[r2SCAN, for the best-conducting or the mean polarisation] TiCo3Ga2 (P-3m1) (remark: above a zero of ε1 at 0.81 eV that is too damped to count): lowest plasmon energy (best-conducting or mean polarization) = 16.64 eV